DFT results

Q: What does optB88-vdW//rev-vdW-DF2 give for the reaction CH3C(CH3)NC(CH3)N* → CH3C(CH3)N* + CH3CN* on Co/Si-terminated CoSi(100) (remark: the same calculation in rev-vdW-DF2 missed its lab check)?
A: The activation energy (E$_{a}$) relative to the adsorbed reactant state is 0.56 eV.

Task: estimate the RPBE//rev-vdW-DF2 result for the reaction Co(acac)* → Co(CH3C(O)CHC(CH2)O)* + H* on Co(0001) (acac: acetylacetonate).
Answer: activation energy (E$_{a}$) relative to the adsorbed reactant state 0.32 eV

Q: What does rev-vdW-DF2 give for Si$_{3}$H$_{8}$(ads) → SiH$_{3}$SiH$_{2}$SiH$_{2}$(ads) + H(ads) on Si-terminated C54-phase TiSi$_{2}$(111) (remark: this method missed its lab check; it probably has a faster way to split)?
A: The activation energy (E$_{a}$) relative to the adsorbed reactant state is 0.17 eV and the transition-state energy relative to the gas-phase reactant is -0.63 eV.

Task: estimate the RPBE//rev-vdW-DF2 result for the reaction MoCp(CO)2(NO)* → MoCp(CO)2* + NO* on Mo(110) precovered with 11.4 H per nm² (lateral cell area: 1.75 nm²) (remark: an adsorbed state may be short-lived; only an estimate, as no saddle converged).
Answer: activation energy (E$_{a}$) relative to the adsorbed reactant state 0.69 eV

Task: estimate the rev-vdW-DF2 result for F ligand loss on Al/Ir-terminated IrAl(110) (Al(N(CH$_{3}$)$_{2}$)F$_{2}$* → Al(N(CH$_{3}$)$_{2}$)F* + F*) (remark: this method missed its lab check).
Answer: activation energy (E$_{a}$) relative to the adsorbed reactant state 0.90 eV and transition-state energy relative to the gas-phase reactant -1.72 eV

Q: What does rev-vdW-DF2 give for the splitting of adsorbed CH$_{3}$CH into adsorbed CH$_{3}$C and one hydrogen adatom on the nitrogen-terminated (10-11) plane of epsilon-phase TaN (remark: this method missed its lab check)?
A: The activation energy (E$_{a}$) relative to the adsorbed reactant state is 0.41 eV.

Q: What does r²SCAN+rVV10//rev-vdW-DF2 give for the reaction CNH2* → CNH* + H* on W(110) (remark: the same calculation in rev-vdW-DF2 missed its lab check)?
A: The activation energy (E$_{a}$) relative to the adsorbed reactant state is 1.19 eV.

Q: What does rev-vdW-DF2 give for CH$_{3}$CH* → CH$_{3}$C* + H* on Al/Co-terminated CoAl(110) (remark: this method missed its lab check)?
A: The activation energy (E$_{a}$) relative to the adsorbed reactant state is 0.00 eV.

Q: What does r²SCAN+rVV10//rev-vdW-DF2 give for the reaction SiI3OC(CH3)(CHC(CH3)(O))* → SiI2OC(CH3)(CHC(CH3)(O))* + I* on Si-terminated PtSi(011) (axes b < a < c) (remark: the same calculation in rev-vdW-DF2 missed its lab check; a lower, chelated state may have been missed; the barrier may be too low, as DFT didn't follow the whole path)?
A: The activation energy (E$_{a}$) relative to the adsorbed reactant state is 0.11 eV.

Task: estimate the optB88-vdW//rev-vdW-DF2 result for the dissociation of adsorbed H$_{2}$O into adsorbed OH and H on Ru(0001) with 1.3 preadsorbed ethylbenzene molecules per nm² (1.59 nm² cell, PhEt: ethylbenzene) (remark: the same calculation in rev-vdW-DF2 missed its lab check on clean surfaces' barriers).
Answer: activation energy (E$_{a}$) relative to the adsorbed reactant state 0.62 eV and reverse E$_{a}$ relative to isolated adsorbed products 1.09 eV

Q: What does RPBE//rev-vdW-DF2 give for the splitting of adsorbed CH$_{3}$CH$_{2}$CH$_{3}$ into adsorbed CH$_{3}$CH$_{2}$CH$_{2}$ and one hydrogen adatom on the silicon-terminated (210) face of TiSi (axis lengths b < c < a) (remark: the reactant is unbound in this method, so this means little)?
A: The activation energy (E$_{a}$) relative to the adsorbed reactant state is 1.34 eV.

Q: What does optB88-vdW//rev-vdW-DF2 give for the reaction CH3CC* → CH3C* + C* on Ru/Si-terminated CsCl-type RuSi(110) (remark: the same calculation in rev-vdW-DF2 missed its lab check; a much lower path may exist)?
A: The activation energy (E$_{a}$) relative to the adsorbed reactant state is 1.59 eV.

Q: What does optB88-vdW//rev-vdW-DF2 give for the loss of one H atom from adsorbed CH$_{3}$N(CH)CH$_{3}$ to the Rh(111) surface, leaving CH$_{3}$N(C)CH$_{3}$* and H* (remark: the same calculation in rev-vdW-DF2 missed its lab check)?
A: The activation energy (E$_{a}$) relative to the adsorbed reactant state is 0.53 eV.

Task: estimate the optB88-vdW//rev-vdW-DF2 result for the reaction cyclo[C(CH$_{2}$CH$_{3}$)(SiH)CHCHCHCH]* → cyclo[C(CH$_{2}$CH$_{3}$)(Si)CHCHCHCH]* + H* on Si-terminated NiSi$_{2}$(111) (remark: the same calculation in rev-vdW-DF2 missed its lab check).
Answer: activation energy (E$_{a}$) relative to the adsorbed reactant state 1.04 eV

Q: What does rev-vdW-DF2 give for cyclo[CCCH$_{2}$CH$_{2}$CCHCH$_{2}$CH]* + * → cyclo[CCCH$_{2}$CH$_{2}$CCCH$_{2}$CH]* + H* over Ir(111) (remark: this method missed its lab check)?
A: The activation energy (E$_{a}$) relative to the adsorbed reactant state is 0.69 eV.

Task: estimate the RPBE//rev-vdW-DF2 result for the dissociation of adsorbed MoO(NH)(OH)Cl$_{2}$ into adsorbed MoO(NH)(OH)Cl and Cl on Mo/N-terminated β-Mo$_{2}$N(001).
Answer: activation energy (E$_{a}$) relative to the adsorbed reactant state 0.05 eV

Task: estimate the optB88-vdW//rev-vdW-DF2 result for CH$_{3}$CH$_{2}$CH$_{2}$CH$_{3}$* → CH$_{3}$CH$_{2}$CH$_{2}$CH$_{2}$* + H* on Al/Rh-terminated RhAl(110) (remark: the same calculation in rev-vdW-DF2 missed its lab check).
Answer: activation energy (E$_{a}$) relative to the adsorbed reactant state 0.97 eV and transition-state energy relative to the gas-phase reactant 0.41 eV

Task: estimate the rev-vdW-DF2 result for the loss of one O atom from adsorbed CH$_{3}$C(O)CHC(O)CH$_{2}$O to the Cu(111) surface, leaving CH$_{3}$C(O)CHC(CH$_{2}$)O* and O* (remark: this method missed its lab check).
Answer: activation energy (E$_{a}$) relative to the adsorbed reactant state 0.96 eV

Q: What does r²SCAN+rVV10//rev-vdW-DF2 give for the reaction Mo((CH3)3CN)(N(CH3)2)2* → Mo(N(CH3)2)2* + (CH3)3CN* on Si-terminated tetragonal MoSi2(112) (remark: the same calculation in rev-vdW-DF2 missed its lab check; the barrier may be far too high, as the path may not begin at the reactant's lowest pose)?
A: The activation energy (E$_{a}$) relative to the adsorbed reactant state is 1.02 eV.

Q: What does r²SCAN+rVV10//rev-vdW-DF2 give for the reaction AlCpI* → Al(Cp)* + I* on Al-terminated Al3Ta(110) (remark: the same calculation in rev-vdW-DF2 missed its lab check; the top lies below the separated reactants or products)?
A: The activation energy (E$_{a}$) relative to the adsorbed reactant state is 0.26 eV.

Q: What does RPBE//rev-vdW-DF2 give for the reaction P2* → 2 P* on Al-terminated γ-TiAl(110)?
A: The activation energy (E$_{a}$) relative to the adsorbed reactant state is 0.51 eV.

Task: estimate the RPBE//rev-vdW-DF2 result for Ti(NH$_{3}$)* → Ti(NH$_{2}$)* + H* on N/Ti-terminated TiN(100) (remark: the barrier may be too low, as DFT didn't follow the whole path).
Answer: activation energy (E$_{a}$) relative to the adsorbed reactant state 0.45 eV

Q: What does r²SCAN+rVV10//rev-vdW-DF2 give for the decomposition of adsorbed SiCl$_{3}$OC(CH$_{3}$)(CHC(CH$_{3}$)(O)) to adsorbed acetylacetonate and adsorbed SiCl$_{3}$ on the silicon-terminated (011) face of RhSi in the MnP structure (indexed with b < a < c) (acac: acetylacetonate) (remark: the same calculation in rev-vdW-DF2 missed its lab check; a lower, chelated state may have been missed)?
A: The activation energy (E$_{a}$) relative to the adsorbed reactant state is 1.73 eV.

Q: What does rev-vdW-DF2 give for the reaction Co(EtCp)2* → Co(cyclo[C(CHCH3)CHCHCHCH])(EtCp)* + H* on Si-terminated CoSi2(111) (remark: this method missed its lab check; the barrier may be too low, as DFT didn't follow the whole path)?
A: The activation energy (E$_{a}$) relative to the adsorbed reactant state is 1.30 eV and the transition-state energy relative to the gas-phase reactant is -0.55 eV.

Task: estimate the rev-vdW-DF2 result for the reaction Ni(tmeda)Cl2* → Ni(CH3N(CH3)CH2CHN(CH3)CH3)Cl2* + H* on Ni-terminated δ-Ni2Si(100) (axes b < a < c) (tmeda: tetramethylethylenediamine) (remark: this method missed its lab check).
Answer: activation energy (E$_{a}$) relative to the adsorbed reactant state 0.75 eV and transition-state energy relative to the gas-phase reactant -1.85 eV

Task: estimate the r²SCAN+rVV10//rev-vdW-DF2 result for the cleavage of the N,N'-dimethylacetamidinate ligand from AlH$_{2}$(Me-amd) adsorbed on Ni(111) (both fragments remaining adsorbed) (Me-amd: N,N'-dimethylacetamidinate) (remark: the same calculation in rev-vdW-DF2 missed its lab check; a reactant or product has no intact minimum; further bonds break past the saddle).
Answer: activation energy (E$_{a}$) relative to the adsorbed reactant state 0.95 eV and transition-state energy relative to the gas-phase reactant -1.48 eV

Q: What does r²SCAN+rVV10//rev-vdW-DF2 give for the reaction CH3NH2* → CH2NH2* + H* on Sc/Si-terminated ScSi(010) (axes c < a < b) (remark: the same calculation in rev-vdW-DF2 missed its lab check; the program warned about an electronic state)?
A: The activation energy (E$_{a}$) relative to the adsorbed reactant state is 1.25 eV.

Task: estimate the r²SCAN+rVV10//rev-vdW-DF2 result for cyclo[CH(SiH$_{3}$)CHCHCHCH]* → Cp(ads) + SiH$_{3}$* on the Si-terminated (110) surface of Mo$_{3}$Si (remark: the same calculation in rev-vdW-DF2 missed its lab check).
Answer: activation energy (E$_{a}$) relative to the adsorbed reactant state 0.35 eV and transition-state energy relative to the gas-phase reactant -1.81 eV

Task: estimate the rev-vdW-DF2 result for Al(CH$_{3}$CH(CH$_{2}$)CH$_{3}$)F* decomposition to Al(CH$_{3}$CH(CH$_{2}$)CH$_{3}$)* + F* on the aluminum-terminated (110) surface of Al$_{3}$Ti (remark: this method missed its lab check).
Answer: activation energy (E$_{a}$) relative to the adsorbed reactant state 0.52 eV

Q: What does r²SCAN+rVV10//rev-vdW-DF2 give for the dissociation of adsorbed RuO into adsorbed Ru and O on Al-terminated RuAl(100) (remark: the same calculation in rev-vdW-DF2 missed its lab check; the program warned about an electronic state)?
A: The activation energy (E$_{a}$) relative to the adsorbed reactant state is 0.56 eV.

Task: estimate the rev-vdW-DF2 result for loss of one H atom from adsorbed CH$_{3}$OH to the surface, forming CH$_{2}$OH* and H*, on Si-terminated NbSi$_{2}$(10-12) (remark: this method missed its lab check).
Answer: activation energy (E$_{a}$) relative to the adsorbed reactant state 1.26 eV and transition-state energy relative to the gas-phase reactant 0.65 eV

Task: estimate the r²SCAN+rVV10//rev-vdW-DF2 result for the loss of one O atom from adsorbed HCHO to the Pt(111) surface, leaving CH$_{2}$* and O* (remark: the same calculation in rev-vdW-DF2 missed its lab check).
Answer: activation energy (E$_{a}$) relative to the adsorbed reactant state 1.54 eV and transition-state energy relative to the gas-phase reactant 0.50 eV